DFT results

Q: What does r2SCAN give for ErZn2 in Imma?
A: The ħω_p (intraband, unscreened) is 4.39 eV, the minimum unscreened plasma energy over polarizations is 3.90 eV, the lowest plasmon excitation energy is 13.53 eV, the Q_LSP (−ε′/ε″) at 633 nm is 0.59, the solar absorptivity of the opaque material is 37 % and the visible light transmittance of a 10 nm film is 38 %.

Q: What does r2SCAN with spin–orbit coupling give for C19H16BrP in P21?
A: The spin splitting of the valence band is 0.00 meV and the spin-splitting energy ΔE (CB) is 0.00 meV.

Task: estimate the r2SCAN result for KCuF6 in C2/m.
Answer: electron effective mass for density of states calculations 5.3 m_e, conduction band effective density of states N_c at 300 K 3.1e+20 per cm³, energy distance from the lowest conduction band to the next 0.17 eV, effective mass of a hole (m*_h) 4.2 m_e, effective hole mass for density of states calculations 5.2 m_e and effective DOS N_v (T = 300 K) 2.9e+20 per cm³

Task: estimate the r2SCAN result for SrPbCdO2Br2 in Cm.
Answer: average volume per atom 23.2 Å3/atom

Q: What does r2SCAN+rVV10 give for KAcSeS in R3m?
A: The average volume per atom is 32.3 Å3/atom.

Q: What does r2SCAN+rVV10 give for recoil-free γ-ray resonance absorption by tin-119 in TlHgSnBr5 in C2/c?
A: The δ_IS (Sn, rel. to CaSnO3 or SnO2) is 4.21 mm/s, the Mössbauer quadrupole splitting of tin is 0.57 mm/s, the V_zz at the Sn nucleus is -6.88 ×10²¹ V/m² and the electric field gradient asymmetry η at the tin nucleus is 0.07.

Task: estimate the r2SCAN result for CoZn4 in I4/m.
Answer: ħω_p (intraband, unscreened) 5.30 eV, minimum unscreened plasma energy over polarizations 5.20 eV, lowest plasmon excitation energy 13.45 eV, Q_LSP (−ε′/ε″) at 633 nm 0.02, solar absorptivity of the opaque material 38 % and visible light transmittance of a 10 nm film 15 %

Q: What does r2SCAN give for B20 PdAl?
A: The interband ε_2 at 0.5 eV is 17, the interband ε_2 at 0.75 eV is 38, the interband ε_2 at 1 eV is 44, the interband ε_2 at 1.25 eV is 30, the interband ε_2 at 1.5 eV is 26 and the interband ε_2 at 2 eV is 17.

Task: estimate the r2SCAN result for Sc3CuGa3Ge2 in P-62m.
Answer: real part of the dielectric function at 633 nm 2.2 and dielectric loss factor ε″ at 633 nm wavelength 25

Q: What does r2SCAN give for Nb5Cr in Cmmm?
A: The single-crystal elastic constant C11 is 220 GPa, the single-crystal elastic constant C12 is 139 GPa, the single-crystal elastic constant C13 is 104 GPa, the single-crystal elastic constant C22 is 227 GPa, the single-crystal elastic constant C23 is 97.7 GPa and the single-crystal elastic constant C33 is 230 GPa.

Task: estimate the r2SCAN result for ThPtIn in P-62m (remark: metallic, and in good metals electrons carry most of the heat).
Answer: Wiedemann-Franz electronic thermal conductivity κ_el at 300 K in PBEsol with spin-orbit coupling 15 W/m-K, Pugh ratio (K/G) 2.58, longitudinal sound velocity 3.81 km/s, transverse sound velocity 1.93 km/s, mean acoustic wave velocity 2.16 km/s, characteristic Debye temperature Θ 225 K and minimal lattice thermal conductivity (k_min) 0.52 W/m-K

Q: What does r2SCAN+U shifted to the HSE06 gap give for AgCdFeF6 in P42nm?
A: The optical absorption edge at 1 μm⁻¹ (direct transitions only) is 3.30 eV, the calculated E_onset − E_g is 0.03 eV, the optical absorption edge at 10 μm⁻¹ (direct transitions only) is 3.34 eV, the α at 589 nm (direct transitions only) is 0.00 per μm and the ideal solar cell efficiency η (thickness L = 0.5 μm, direct absorption) is 2.0 %.

Q: What does r2SCAN+U give for UO(AsO4) in C2/c?
A: The average volume per atom is 16.2 Å3/atom.

Task: estimate the r2SCAN shifted to the HSE06 gap result for Hf2Ni2InSb in I-42d.
Answer: n_o(589 nm) 4.32 and refractive index n in the crystallographic c direction at λ = 589 nm 4.54

Q: What does r2SCAN give for TaV2Ru3 in P4/mmm?
A: The average atomic basin volume of tantalum from Bader analysis is 14.8 Å^3, the average atomic basin volume of vanadium from Bader analysis is 8.9 Å^3 and the average atomic basin volume of ruthenium from Bader analysis is 17.5 Å^3.

Task: estimate the r2SCAN result for VWMo2 in P4/mmm.
Answer: modulus of rigidity (G) 114 GPa, E 300 GPa, transverse contraction ratio 0.31, volumetric mass density 11.8 g/cm^3, bulk modulus −V(∂P/∂V) 266 GPa and universal elastic anisotropy (A_U) 0.39

Q: What does r2SCAN give for Zr10Al3Sb3 in P-62m?
A: The E_f is -0.65 eV/atom.

Q: What does r2SCAN+U give for KTlNpCl6 in P-31c?
A: The Np 5f PDOS per atom integrated over occupied states is 3.8, the VBM-referenced center of mass of the occupied Np 5f partial DOS is -0.87 eV, the Cl 3p PDOS per atom integrated over occupied states is 5.4 and the VBM-referenced center of mass of the occupied Cl 3p partial DOS is -1.61 eV.

Q: What does r2SCAN give for Li2MgSiSe4 in Pmn21?
A: The m_e* along a is 0.30 m_e, the conduction-band effective mass along c is 0.59 m_e and the electron mass parallel to the b-axis is 0.86 m_e.

Task: estimate the r2SCAN shifted to the HSE06 gap result for open-framework Si (Si24).
Answer: refractive index along the a axis at 589 nm 3.80, index of refraction along b at a wavelength of 589 nm 3.81 and refractive index n in the crystallographic c direction at λ = 589 nm 4.03
In experiments on Si (Fd-3m), the refractive index is 3.5 (typical value).

Task: estimate the r2SCAN+rVV10 result for Tl2InNpI6 in R3.
Answer: effective DOS N_v (T = 300 K) 1e+19 per cm³, spacing between the uppermost valence band and the next one of like spin 0.25 eV and absolute VBM↑–VBM↓ separation 0.39 eV

Q: What does r2SCAN+U give for LiBiCu2F8 in I422?
A: The maximum sphere-projected spin moment is 0.79 μB and the relative energy of the lowest-lying non-altermagnetic spin structure (lowest altermagnet taken as zero) is -1.1 meV per magnetic atom.

Q: What does r2SCAN with spin–orbit coupling give for GeO in I4/m?
A: The spin splitting of the valence band is 0.00 meV, the valence-band spin-splitting coefficient α is 0.00 eV Å, the spin-splitting energy ΔE (CB) is 0.00 meV and the conduction band spin splitting parameter α_c is 0.00 eV Å.

Q: What does r2SCAN give for V4Ru5Ga in P4/mmm?
A: The magnetic moment is 0.24 μ_B/atom.